Calculated properties

## rhombohedral Pd1 Pt1 Te3 (R3̄m), (0001) slab
RPBE results
energy of adsorption of OH (GGA-RPBE): 1.32 eV
energy of adsorption of OOH (GGA-RPBE): 4.57 eV
E_ads(OH) − E_ads(OOH) (RPBE): -3.247 eV

## monoclinic C5 Hf1 Ta5 (Cm), (131) slab, slab: large
RPBE results
energy of adsorption of OH (GGA-RPBE): -0.84 eV

## MnP-type IrSi, (011) slab
RPBE results
energy of adsorption of OH (GGA-RPBE): -0.98 eV
energy of adsorption of OOH (GGA-RPBE): 2.59 eV
E_ads(OH) − E_ads(OOH) (RPBE): -3.57 eV

## tetragonal B4 Ir4 Y1 (P4₂/nmc), (001) slab
RPBE results
energy of adsorption of OH (GGA-RPBE): -1.26 eV

## hexagonal Cu1 Sn1 Ti1 (P6₃mc), (0001) slab
RPBE results
energy of adsorption of OH (GGA-RPBE): -1.75 eV
DFT (RPBE) adsorption energy for Cl*: -2.38 eV
relative adsorption energy E_ad(Cl) − E_ad(OH) at the RPBE level: -0.631 eV

## monoclinic Ag1 Rh1 Te4 (P2/m), (100) slab
RPBE results
remark: relaxed again to a volume 11% larger than its try's
energy of adsorption of OH (GGA-RPBE): 0.51 eV
energy of adsorption of OOH (GGA-RPBE): 3.82 eV
E_ads(OH) − E_ads(OOH) (RPBE): -3.315 eV

## rhombohedral Ru3 Te8 (R3̄), (101̄1) slab
RPBE results
energy of adsorption of OH (GGA-RPBE): 0.70 eV
energy of adsorption of OOH (GGA-RPBE): 3.71 eV
E_ads(OH) − E_ads(OOH) (RPBE): -3.009 eV

## tetragonal Pt2 Si2 Y1 (P4/nmm), (112) slab
RPBE results
energy of adsorption of OH (GGA-RPBE): -0.93 eV
energy of adsorption of OOH (GGA-RPBE): 2.38 eV
E_ads(OH) − E_ads(OOH) (RPBE): -3.309 eV

## tetragonal Ge6 Ir4 La1 (I4̄2m)
RPBE results
remark: −0.33 eV on another face
energy of adsorption of OH (GGA-RPBE): -0.89 eV

## AgAsSe (Pnma), (010) surface, slab: large
RPBE results
remark: relaxed again to a b axis 7% longer than its try's
energy of adsorption of OH (GGA-RPBE): -0.02 eV
energy of adsorption of OOH (GGA-RPBE): 3.40 eV
E_ads(OH) − E_ads(OOH) (RPBE): -3.41 eV

## hexagonal PdTe, (101̄0) slab
RPBE results
energy of adsorption of OH (GGA-RPBE): 0.98 eV
energy of adsorption of OOH (GGA-RPBE): 4.27 eV
E_ads(OH) − E_ads(OOH) (RPBE): -3.285 eV

## orthorhombic B1 Pd1 Rh1 (Fdd2), (010) slab, slab: large
RPBE results
energy of adsorption of OH (GGA-RPBE): -0.79 eV